Task: estimate the MS2 result for Pt3Pd3SiGe2 (P-6) (remark: doubtful: it includes the strain energy of another functional's geometry).
Answer: enthalpy of mixing ΔH_mix from the P-62m end members PtPdSi and PtPdGe 7.858 meV per atom